Simulation summary

crystal & symmetry & theory & remark & result \\
\hline
ZrFe₄Zn₈ & #139 & r²SCAN & - & plasma energy 2.97 eV; RMS Fermi velocity 2.73 ×10⁵ m/s; product of resistivity and mean free path 16.2 ×10⁻¹⁶ Ω m²; minimum plasma energy ħω_p 2.95 eV; maximum plasma energy ħω_p 3.00 eV; ρλ product along the best axis 15.2 ×10⁻¹⁶ Ω m² \\
Ag7NbS6 & P1 & r²SCAN shifted to the HSE06 gap & - & refractive index at 589 nm in a direction 21° from the a axis 3.25; refractive index at 589 nm for light polarized at 62° to b 3.45; refractive index at 589 nm for light polarized at 29° to b 3.52 \\
TaNbB & #63 & r²SCAN & - & CIELAB lightness L* 76; CIELAB a* (+ red, − green) 0.00; yellowness (b*) 2; CIELAB chroma C* 2 \\
CdZnMnTe₃ & #44 & r²SCAN+rVV10 & - & maximum sphere-projected spin moment 4.32 Bohr magnetons \\
ScMg₂Au₄Zn & #166 & r²SCAN & - & plasma energy 5.80 eV; RMS Fermi velocity 7.40 ×10⁵ m/s; product of resistivity and mean free path 11.6 ×10⁻¹⁶ Ω m²; minimum plasma energy ħω_p 5.73 eV; maximum plasma energy ħω_p 5.93 eV; ρλ product along the best axis 11.5 ×10⁻¹⁶ Ω m² \\
Sc₂CuSn₆ & #65 & r²SCAN & - & single-crystal elastic constant C11 119 GPa; single-crystal elastic constant C12 42.9 GPa; single-crystal elastic constant C13 61.3 GPa; single-crystal elastic constant C22 112 GPa; single-crystal elastic constant C23 42.6 GPa; single-crystal elastic constant C33 107 GPa \\
LiMnPuO₆ & #163 & r²SCAN+U & - & calculated minimum direct band gap 1.55 eV; calculated band gap in the presence of spin-orbit coupling 1.33 eV \\
LaZn₂P₂ & #164 & r²SCAN & metallic, and in good metals electrons carry most of the heat & bulk-to-shear modulus ratio 2.12; compressional wave velocity 4.97 km/s; v_t 2.67 km/s; v_m 2.99 km/s; Debye temp. 327 K; κ_min 0.78 W/mK \\
Cm₂(CN₂)₃ & #12 & HSE06 & - & calculated minimum direct band gap 3.86 eV; calculated band gap in the presence of spin-orbit coupling 3.64 eV \\
Pr(HPO3)(H2PO2)·2H2O & P212121 & r²SCAN+rVV10 & - & bulk-to-shear modulus ratio 1.56; compressional wave velocity 3.78 km/s; v_t 2.22 km/s; v_m 2.46 km/s; Debye temp. 329 K; κ_min 0.92 W/mK \\
Zr₂RhZn & #38 & r²SCAN & - & average Bader charge of Zr 1.46 e; average Bader charge of Rh -1.78 e; average Bader charge of Zn -1.14 e \\
SrY3Se4 & Cmmm & r²SCAN+rVV10 & - & Re ε_r at 633 nm wavelength -2.7; ε_2 at 633 nm 1.7 \\
ZnIn₆Sn & #12 & r²SCAN & - & 5s-projected electron count per Sn site in the occupied bands 1.7; centre of gravity of the occupied Sn 5s states with respect to the Fermi energy -6.46 eV; 5p-projected electron count per Sn site in the occupied bands 2.5; centre of gravity of the occupied Sn 5p states with respect to the Fermi energy -2.56 eV \\
Sc2CoNiAl4 & Amm2 & r²SCAN & - & V/N 15.7 Å³ per atom \\
C₁₀H₁₂MnN₂O₆ & #15 & r²SCAN+rVV10 shifted to the HSE06 gap & - & n(589 nm) nearly ⊥ bc 1.58; index of refraction along b at a wavelength of 589 nm 1.71; principal index of refraction at λ = 589 nm with vibration direction 10° from c 1.77 \\
Y₁₀NiSb₅ & #26 & r²SCAN+rVV10 & - & 4d-projected local density of states at the Fermi level per eV per yttrium atom 0.73; 3d-projected local density of states at the Fermi level per eV per nickel atom 0.34; 5s-projected local density of states at the Fermi level per eV per antimony atom 0.008; 5p-projected local density of states at the Fermi level per eV per antimony atom 0.072 \\
GdNpSe₄ & #44 & r²SCAN+rVV10 & - & unsigned on-site spin magnetic moment (Gd, w/ SOC) 6.96 Bohr magnetons; unsigned on-site spin magnetic moment (Np, w/ SOC) 3.08 Bohr magnetons \\
LaRh3Sb & Cmcm & r²SCAN & - & mean Bader atomic volume of lanthanum 21.2 Å^3; mean Bader atomic volume of rhodium 18.8 Å^3; mean Bader atomic volume of antimony 18.4 Å^3 \\
C₁₂H₁₄BiBr₅N₂ & #14 & r²SCAN with spin–orbit coupling & - & hole-band spin splitting 0.00 meV; VB spin-splitting coefficient α 0.00 eV Å; spin splitting Δ_CB 0.00 meV; conduction-band spin-splitting coefficient α 0.00 eV Å \\
Ti₆Fe₅Ga & #71 & r²SCAN & - & 4p-projected electron count per Ga site in the occupied bands 2.8; centre of gravity of the occupied Ga 4p states with respect to the Fermi energy -2.79 eV \\
SiO₂ & #20 & r²SCAN & - & principal component of the electric field gradient at the silicon site 0.33 ×10²¹ V/m²; asymmetry parameter η of the Si EFG tensor 0.41 \\
POF & #33 & r²SCAN with spin–orbit coupling & - & hole-band spin splitting 0.00 meV; spin splitting Δ_CB 0.00 meV \\
RaPbCl₄ & #123 & r²SCAN+rVV10 & - & Pb–Cl nearest-neighbor distance 3.06 angstrom; Ra–Cl nearest-neighbor distance 3.20 angstrom \\
MnCo₁₀B₃ & #225 & r²SCAN & - & plasma energy 2.22 eV; RMS Fermi velocity 1.47 ×10⁵ m/s; product of resistivity and mean free path 19.5 ×10⁻¹⁶ Ω m²; current spin polarization 62 % \\